H2S on clean Si0.5Ge0.5(100)-p(2×2) with buckled dimers, associative (non-dissociative) adsorption at 0.82 nm⁻²; rev-vdW-DF2//r2SCAN+rVV10 (remark: the same calculation in r2SCAN+rVV10 missed its lab check; one random arrangement of the alloy; at best metastable, as a reacted form is lower in r2SCAN+rVV10); E_ads (negative for stable adsorption): -0.84 eV
first intermediate in the aqueous cleavage of the Si-Si bond of Si(OH)-Si at a corner of a ten-atom cage cut from silicon and capped with H, as on a (111) face (a cluster model of silicon) by HF, 3 further explicit waters, etchant at 1 mol/L, associative path; at this point: adduct; ωB97M-V/SMD//B3LYP-D4; Wiberg bond order between the central Si and the leaving Si: 0.77; intrinsic atomic orbital (IAO) charge on the Si center: 0.78 e; IAO partial charge of the leaving silicon atom: 0.04 e; Wiberg index of the Si–F bond just formed: 0.33
BAs (F-43m), slip by 1/2[1-10] on the (111) plane, shuffle plane, p-type with a carrier density of 10×10²⁰ cm⁻³; r2SCAN (remark: not checked against measurements); γus (normal and lateral relaxation): 2912 mJ/m²; normalized displacement at the GSFE curve maximum, with sideways relaxation also allowed: 0.5
dissociation of gaseous CoBr(CO)3 into CoBr(CO)2 and CO; B2GP-PLYP-D3(BJ)//ωB97X-D3(BJ) (remark: not checked against measurements; a ground state's spin is unsure); BDE at 0 K: 1.09 eV
gas-phase dissociation TiCp(OH)2⁻ → TiCp(OH) + OH⁻; ωB97M-V//ωB97X-D3(BJ) (remark: not checked against measurements; a ground state's spin is unsure); ΔE of dissociation at 0 K: 3.12 eV
a-Si:H with 10 at.% H (H12Si108 model), reaction Si-H + H2 → Si-H + H2 of one molecule with one Si-H bond, at one 1.5 Å bond picked for a low product, with the attacked Si bonded to 1 H and 3 Si, and the leaving H to 1 Si; r2SCAN+rVV10 (remark: a learned potential made the glass; some cells of the glass have a lower form; counted from a lower form of the glass); change in zero-point energy on forming the prereaction complex from the gas-phase molecule and the empty glass: 0.03 eV
borophosphosilicate glass with three B and two P to 14 Si (modelled as Si28B6P4O75), one Ar atom; PBE0-D3(BJ) on r2SCAN+rVV10 geometries (remark: not checked against measurements; the glass is a bond-switching model); solution energy at the most stable site (relative to the free gas, negative if bound, median of 5 cells): -0.18 eV
wurtzite CdSe (P63mc), In on Cd's site, with the pure elements as reservoirs; rev-vdW-DF2 with HSE06 band edges (remark: not checked against measurements); energy of defect formation with the Fermi level at the gap centre: -0.23 eV; most stable charge state with the Fermi level at midgap: 1 e
beta-Si3N4, zinc atom occupying a silicon lattice site (Zn_Si), charge -1, spin 1/2, about Cs symmetry, nucleus: Si with 4 N at 1.73 to 1.74 Å, 3.33 Å from the atom with the most spin, mean of 2 alike; PBEsol on HSE06 geometries (remark: the isotropic part lacks core polarization); Fermi-contact hyperfine coupling a for silicon-29: 3.37 MHz; anisotropic ²⁹Si hyperfine constant b (A∥ = a + 2b): -0.40 MHz
the reaction IrO(acac)* → IrO* + acac* on Ir(211), acac: acetylacetonate; r2SCAN+rVV10//rev-vdW-DF2 (remark: this method puts whole depositions too far uphill); energy change of the surface reaction, each species adsorbed on its own: -0.64 eV
electron-impact cracking of SiH3(OAc) gas to SiH3⁺ + OAc + 2e⁻; PBE0-D3(BJ)//ωB97X-D3(BJ) (remark: not checked against measurements); thermochemical threshold Eth(0 K): 12.78 eV
amorphous InGaZnO4, O atom (of a hydroxyl; neighbours Zn at 1.94 Å (which has 4 O), In at 2.15 Å (5 O), In at 2.30 Å (5 O); H at 1.016 Å; 1.02 Å from the defect) at interstitial H (charge +1; as a hydroxyl; nearest metals In at 2.5 Å, Ga at 2.5 Å, Zn at 2.5 Å, In at 2.5 Å and In at 3.0 Å), 1 eV broadening, energy scale calibrated to ZnO's measured peak; r2SCAN with half a core hole (remark: such values missed their lab check; a learned potential made the glass); photon energy at which the O K-edge absorption cross section first reaches 0.25 Mb: 533.42 eV; O K-edge absorption centroid position in the 528–548 eV window: 540.30 eV; oxygen K-edge absorption peak energy (1st of 3 peaks): 537.0 eV; E_peak (O K-edge XAS, 2nd of 3 peaks): 540.2 eV; O K-edge absorption peak energy (3rd of 3 peaks): 542.5 eV
wurtzite AlN with Zn on 6.25% of the cation sites and Mo on 2.08% of the cation sites, stress-free, one quasi-random Al44Zn3MoN48 cell, single domain; LDA (remark: not checked against measurements); stiffness matrix element C11: 377 GPa; stiffness matrix element C12: 144 GPa; stiffness matrix element C13: 114 GPa; stiffness matrix element C33: 337 GPa; stiffness matrix element C44: 107 GPa
the gas-phase ligand exchange WH2Cp2 + AlH3 → WH3Cp + AlH2Cp; PW6B95-D3(BJ) on a saddle from the learned potential OrbMol-v2 (remark: not checked against measurements; DFT didn't confirm this saddle; strong spin-orbit coupling is left out); electronic energy of the transition state for step 2 of 2 on the singlet pathway relative to the separated reactants: 28.2 kJ/mol
gaseous GaH2(OEt)⁺, doublet, cation of: ethoxodihydridogallium; ωB97X-D3(BJ); Hirshfeld atomic charge of Ga: 0.68 e; q_Hirshfeld of each terminal H on the central Ga: -0.04 e; Hirshfeld charge on the ethoxy ligand: 0.41 e; Hirshfeld spin on Ga: 0.01; Hirshfeld spin population ρ_spin of each single-atom H substituent on the central Ga: 0.01; Hirshfeld spin population on the ethoxy ligand: 0.95
ceria (CeO2) (Fm-3m), yttrium atom occupying a cerium lattice site (Y_Ce); HSE06; Y–O nearest-neighbour bond length for charge -1: 2.39 Å; magnitude of the Y displacement from its lattice site for defect charge -1: 0.00 Å
α-cristobalite SiO2(101) with 4.9 single silanols per nm², band of the Si-O stretch of O bonded to Hf and Si (mixed with the antisymmetric Hf-O stretch of O bonded to Hf and Si; the lower in wavenumber of 2 such; one mode per cell) at the reacting site after the step Hf-O-H* + SiCl4 → Hf-O-SiCl3* + HCl (earlier: HfCl4 binds at O-H and loses Cl as HCl, then H2O replaces the grafted group's Cl with OH, releasing HCl (three times)), 1.6 nm² cell; r2SCAN+rVV10 (remark: not checked against measurements; the product may have lower forms); infrared intensity per cell for polarization perpendicular to the surface: 240 km/mol
amorphous indium gallium zinc oxide with an atomic ratio of In:Ga:Zn = 2:1:2, Zn atom (bonded to 5 O at 1.94 to 2.47 Å), quenched structure 1, no defects; HSE06 on r2SCAN geometries (remark: such values missed their lab check; a learned potential made the glass); ⁶⁷Zn quadrupole coupling C_Q (eQV_zz/h): 43.7 MHz
gaseous SiH3(NiPr2)⁺, doublet, cation of: (diisopropylamino)silane (DIPAS); ωB97X-D3(BJ); distance from central Si to ligand H: 1.477 Å; Si–N separation: 1.825 Å; smallest angle between two Si–H bonds at the same Si atom: 113 deg; largest ∠H–Si–H: 114 deg; min ∠H-Si-N: 103 deg; largest angle subtended at Si by H and N: 109 deg
amorphous indium gallium zinc oxide with an atomic ratio of In:Ga:Zn = 1:3:6, O atom (bonded to 1 Ga and 3 Zn; 3.39 Å from the defect) at interstitial H (charge +1; as a hydroxyl; nearest metals Zn at 2.2 Å, Zn at 2.4 Å, Zn at 2.4 Å, Ga at 2.6 Å and Zn at 2.8 Å); r2SCAN (remark: such values missed their lab check; a learned potential made the glass; includes a lasting rearrangement of the glass); ¹⁷O C_Q: -3.05 MHz; electric field gradient asymmetry parameter: 0.74
ZrNi2Al5 (I4/mmm); r2SCAN+SOC + Boltzmann transport (remark: the same calculation in r2SCAN missed its lab check); ρph along the a axis at 373 K: 14.4 uOhm cm; ρph along the c axis at 373 K: 33.3 uOhm cm; directionally averaged electron-phonon resistivity at 373 K: 17.8 uOhm cm
RuCp2 adsorbed on Ru/Si-terminated CsCl-type RuSi(110); rev-vdW-DF2; length of the longest Ru-C bond within the adsorbed species: 2.21 Å; longest intra-adsorbate C-C bond length: 1.45 Å
dissociation of adsorbed CHCC into adsorbed CCC and H on the Ni/Si-terminated NiSi(111) surface; harmonic transition-state theory on RPBE//rev-vdW-DF2; log10(k1/s⁻¹), forward step, T = 200 °C: -4.7; log10(k1/s⁻¹), forward step, T = 300 °C: -1.5; log10(k1/s⁻¹), forward step, T = 400 °C: 0.8; log₁₀(k_−1/s⁻¹), reverse step, per site with θ = 1 for each reacting adsorbate, T = 300 °C: 3.5
TiN(111) with a mixed O/OH termination (O:OH = 2:1) filling all sites of the next N layer, F atom (in C4HF5, which has no bond to the surface; bonded to C; F-C 1.32 Å; one of 4 alike) of reacted hexafluorobutadiene (split into C4HF5 (with H from the slab, with no bond to the surface) and HF (with H from the slab, with no bond to the surface)), surface coverage 1.08 nm⁻²; RPBE ΔSCF on r2SCAN+rVV10 geometries (remark: not checked against measurements; an idealized termination; other products may be lower); shift in fluorine 1s binding energy, referred to the vacuum level by adding the adsorbate-free surface's work function, from that of C-bonded F lying 1.31 Å from its heavy neighbor in C4F6 vapor: -3.61 eV
lone palladium atom on a free-standing one-layer GaS membrane with one missing S atom in the top face; HSE06+rVV10 on r2SCAN+rVV10 geometries (remark: the same calculation in r2SCAN+rVV10 missed its lab check); maximum binding energy over all sites, relative to the free atom (positive = bound): 4.44 eV; energy at the penetration transition state, referenced to the free atom: -1.50 eV; lowest-energy-site energy with respect to an adatom on the pristine monolayer: -2.57 eV; energy difference between the penetration transition state and an adatom on the pristine sheet, positive if the transition state is higher: 0.38 eV
ZrO2(-111) (monoclinic, clean surface), ordered monolayer of the alcohol C12H26O (R-OH → RO* + H*, R = dodecyl, H* on a surface anion); BEEF-vdW on rev-vdW-DF2 geometries (remark: this kind of calculation missed its lab check; at one density or more, protons moved, so the layer isn't quite the equation's product); more stable of the coverages 2.25 and 4.51 by energy per molecule: 2.25 molecules/nm²
conversion of adsorbed Ti(N(CH3)2)2Cl2 and AlI2 species into adsorbed Ti(N(CH3)2)2Cl and AlClI2 species on Al3Ti(110) with Al termination; harmonic transition-state theory on RPBE//rev-vdW-DF2 (remark: further bonds break past the saddle); log10 of the forward rate constant in s⁻¹ at 200 °C, per site at unit coverages: 5.9; log10 of the forward rate constant in s⁻¹ at 300 °C, per site at unit coverages: 7.2; log10 of the forward rate constant in s⁻¹ at 400 °C, per site at unit coverages: 8.0; log₁₀(k_−1/s⁻¹), reverse step, per site with θ = 1 for each reacting adsorbate, T = 300 °C: 4.0
bixbyite In2O3 (Ia-3), Al on In's site, charge +1, spin 1/2, on the In site with 6 O at a mean 2.19 Å, about C2 symmetry, nucleus: Al with 6 O at 1.93 to 2.00 Å, part of the defect, 1.93 Å from the atom with the most spin; PBEsol on HSE06 geometries; integrated spin magnetization in the atom's Voronoi volume: -0.008 electrons
gas-phase reaction MoHI3 → MoI2 + HI; transition-state theory on ωB97M-V (remark: not checked against measurements; unsure, as CCSD(T) disagrees; spin-contaminated; the products need a change of spin); base-10 logarithm of the high-pressure limiting rate constant (in s⁻¹) at 200 °C: -9.8; base-10 logarithm of the high-pressure limiting rate constant (in s⁻¹) at 300 °C: -5.6; base-10 logarithm of the high-pressure limiting rate constant (in s⁻¹) at 400 °C: -2.7
pair of neutral V and Rh atoms in vacuum, lowest-lying state found, measured from the free-atom dissociation limit; scalar-relativistic PBE0 (remark: not checked against measurements); pair potential V(r) at r = 0.6 Å: 969.3 eV; pair potential V(r) at r = 0.7 Å: 532.8 eV; pair potential V(r) at r = 0.8 Å: 299.0 eV; pair potential V(r) at r = 0.9 Å: 173.5 eV; pair potential V(r) at r = 1 Å: 102.8 eV; pair potential V(r) at r = 1.1 Å: 60.45 eV
single hydrogen atom at an oxygen vacancy site in amorphous In-Ga-Zn oxide, cation ratio In:Ga:Zn = 4:1:1, site-averaged, EF at the CBM, relative to ½O2 and ½H2; HSE06 (relaxed in HSE06) (remark: a learned potential made the glass; not checked against measurements); E_f (q = +1): 2.96 eV
pair of neutral Mg and Ni atoms in vacuum, lowest-lying state found, measured from the free-atom dissociation limit; scalar-relativistic MP2 (remark: not checked against measurements; less sure, as one determinant describes the pair poorly); pair potential V(r) at r = 1.2 Å: 20.66 eV